GdSnSbO6 [P312], elements: metals; r²SCAN; ΔE for the lowest-energy site swap of two unlike atoms 0.26 eV
cobalt triantimonide skutterudite; r²SCAN; ΔE for the lowest-energy site swap of two unlike atoms 5.25 eV
MgCdGe2P4 [I-4]; r2SCAN+rVV10; ΔE for the lowest-energy site swap of two unlike atoms 0.02 eV
chalcopyrite MgSnAs2 [I-42d]; HSE; ΔE for the lowest-energy site swap of two unlike atoms 0.82 eV
KSmSe2 [R-3m]; r2SCAN+rVV10; ΔE for the lowest-energy site swap of two unlike atoms 2.09 eV
tetradymite (Bi14Te13S8) [R-3]; r2SCAN+rVV10; ΔE for the lowest-energy site swap of two unlike atoms 1.34 eV
Mn5Co [Cmmm]; r²SCAN; ΔE for the lowest-energy site swap of two unlike atoms -0.33 eV
SrCu2Sb2 [P4/nmm]; r2SCAN+rVV10; ΔE for the lowest-energy site swap of two unlike atoms 1.73 eV
Lu2FeAl3 [R-3m]; r²SCAN; ΔE for the lowest-energy site swap of two unlike atoms 0.18 eV
LaCuTeS [P2_1/c]; r2SCAN+rVV10 (remark: another defect is cheaper); ΔE for the lowest-energy site swap of two unlike atoms 4.31 eV
CaIr2P2 [P3_221]; r²SCAN; ΔE for the lowest-energy site swap of two unlike atoms 5.98 eV
Cu2MgSiSe3S [Cm]; r2SCAN+rVV10; ΔE for the lowest-energy site swap of two unlike atoms 0.33 eV
BaMg2V2O8 [I41/acd], elements: metals; r2SCAN+U; ΔE for the lowest-energy site swap of two unlike atoms 4.57 eV
TaMnPd6 [P4/mmm]; r²SCAN; ΔE for the lowest-energy site swap of two unlike atoms 0.23 eV
Y5CuTe4 [I4/m]; r2SCAN+rVV10; ΔE for the lowest-energy site swap of two unlike atoms -0.27 eV
BaCuScS3 [Cmcm]; HSE; ΔE for the lowest-energy site swap of two unlike atoms 2.22 eV
chalcopyrite ZnGeP2 [I-42d], elements: metals; HSE; ΔE for the lowest-energy site swap of two unlike atoms 1.13 eV
Y2Ir2Al [Immm]; r²SCAN; ΔE for the lowest-energy site swap of two unlike atoms 2.04 eV
βII-lithium orthovanadate, elements: metals; r²SCAN; ΔE for the lowest-energy site swap of two unlike atoms 4.45 eV
LuMn2Si2 [I4/mmm]; r²SCAN; ΔE for the lowest-energy site swap of two unlike atoms 2.54 eV
MnCo7 [Fm-3m]; r²SCAN; ΔE for the lowest-energy site swap of two unlike atoms -0.01 eV
Si3As4 [P-43m]; r2SCAN+rVV10; ΔE for the lowest-energy site swap of two unlike atoms 1.46 eV
FeAsTe [P21/c]; r2SCAN+rVV10; ΔE for the lowest-energy site swap of two unlike atoms 0.57 eV
CaTi3O7 [Pnma], elements: metals; r²SCAN; ΔE for the lowest-energy site swap of two unlike atoms 0.66 eV